crystal & space group & case & method & remark & activation energy for dissociative chemisorption of H$_2$O(g) (ML potential energies and geometries) [eV] \\
\hline
BaZn$_2$Sb$_2$ & Pnma & (1 0 1)-oriented surface & PET-MAD, on structures that it relaxed and DFT didn't & on (101), with the saddle 0.35 eV below the gas & 0.00 \\